{"formula": "monoclinic ZrO2", "sg": "P21/c", "case": "Ti on Zr's site next to interstitial O, charge -2, atom: Ti with 7 O at 1.86 to 2.62 Å, part of the defect", "xc": "r2SCAN ΔSCF", "remark": "such values missed their lab check, which had only other elements", "Ti 2p core-level shift with respect to Ti_Zr in the 0 charge state [eV]": -0.56, "Ti 2p initial-state CLS vs. Ti_Zr (q = 0) [eV]": -0.59, "final-state screening term in ΔE_B(Ti 2p) relative to Ti_Zr(q = 0) [eV]": 0.03}
{"formula": "monoclinic hafnia", "case": "substitutional Mg impurity at the Hf site complexed with a substitutional Ti impurity at the Hf site, charge -2, atom: Ti with 7 O at 1.80 to 2.37 Å, part of the defect", "xc": "r2SCAN ΔSCF", "remark": "such values missed their lab check, which had only other elements", "Ti 2p core-level shift with respect to Ti_Hf in the 0 charge state [eV]": -0.60, "Ti 2p initial-state CLS vs. Ti_Hf (q = 0) [eV]": -0.74, "final-state screening term in ΔE_B(Ti 2p) relative to Ti_Hf(q = 0) [eV]": 0.14}
{"formula": "hafnium orthosilicate (HfSiO₄)", "sg": "I4₁/amd", "case": "substitutional Ti impurity at the Hf site complexed with a vacant O site, charge 0, atom: Ti with 7 O at 2.02 to 2.24 Å, part of the defect", "xc": "HSE06 ΔSCF on r2SCAN geometries", "remark": "such values missed their lab check, which had only other elements; less sure, as charge may have moved towards the hole", "Ti 2p core-level shift with respect to Ti_Hf in the 0 charge state [eV]": -1.37}